Calculated properties

r2SCAN+rVV10 gives a surface O atom (bonded to 2 Si, and to Hf of the adsorbate; 2.3 Å below the adsorbate-free surface's top heavy atom) beside intact adsorbed Hf(OMe)4 on amorphous SiO2 with 4.1 OH per nm² (coverage 0.69 per nm²) (remark: one small patch, and a learned potential made the glass; the surface is metastable, as it has a lower form) a minimum O–Si bond length of 1.66 Å, a longest O-Si bond distance of 1.73 Å and a distance from surface O to the bonded Hf atom of the adsorbate of 2.35 Å.